With DLPNO-CCSD(T)/CBS//B3LYP-D4 plus ωB97M-V/SMD solvation, we obtain for the aq. reaction producing CH3COOH + GeH3(OH) from CH3C(O)OOH + GeH4 (1 M undissociated species in pure water, implicit solvent only) (remark: checked against only a few measurements) a ΔG_rxn at 25 °C of -366.3 kJ mol⁻¹.

With ωB97M-V/SMD//B3LYP-D4, we obtain for the aq. reaction producing H2 + GeH2(OH)(SiH3) from H2O + SiH3(GeH3) (1 M undissociated species in pure water, implicit solvent only) (remark: checked against only a few measurements) a ΔG_rxn at 25 °C of 6.1 kJ mol⁻¹ and an electronic energy of reaction of 19.5 kJ mol⁻¹.

With ωB97M-V/SMD//B3LYP-D4, we obtain for the aq. reaction producing PH3 + GaCl(OH)2(H2O) from HCl + Ga(OH)2(PH2)(H2O) (1 M undissociated species in pure water, implicit solvent only) (remark: checked against only a few measurements) a ΔG_rxn at 25 °C of -83.5 kJ mol⁻¹ and an electronic energy of reaction of -81.9 kJ mol⁻¹.

Calculations on the aq. reaction producing SiH3(OH) + SiF(OH)3 from H2O + SiF(OH)2(OSiH3) (1 M undissociated species in pure water, implicit solvent only) with LC-ωPBE-D3(BJ)/SMD//B3LYP-D4 (remark: checked against only a few measurements) yield a ΔG_rxn at 25 °C of 5.3 kJ mol⁻¹.

Calculations on the aq. reaction producing SiF(OH)(SiH3)2 + H2 from SiHF(SiH3)2 + H2O (1 M undissociated species in pure water, implicit solvent only) with ωB97M-V/SMD//B3LYP-D4 (remark: checked against only a few measurements) yield a ΔG_rxn at 25 °C of -75.1 kJ mol⁻¹ and an electronic energy of reaction of -63.4 kJ mol⁻¹.

With PBE0-D3(BJ)/SMD//B3LYP-D4, we obtain for the aq. reaction producing CH3COOH + GeH(OH)2(SiH3) from CH3C(O)OOH + GeH2(OH)(SiH3) (1 M undissociated species in pure water, implicit solvent only) (remark: checked against only a few measurements) a ΔG_rxn at 25 °C of -370.8 kJ mol⁻¹.

With PBE0-D3(BJ)/SMD//B3LYP-D4, we obtain for the aq. reaction producing CH3COOH + SiH(GeH3)(SiH3)(OGeH3) from CH3C(O)OOH + SiH(GeH3)2(SiH3) (1 M undissociated species in pure water, implicit solvent only) (remark: checked against only a few measurements) a ΔG_rxn at 25 °C of -386.0 kJ mol⁻¹.

With ωB97M-V/SMD//B3LYP-D4, we obtain for the aq. reaction producing GeH2(OOH)(GeH3) + GeH4 from H2O2 + GeH2(GeH3)2 (1 M undissociated species in pure water, implicit solvent only) (remark: checked against only a few measurements) a ΔG_rxn at 25 °C of 14.4 kJ mol⁻¹ and an electronic energy of reaction of 21.8 kJ mol⁻¹.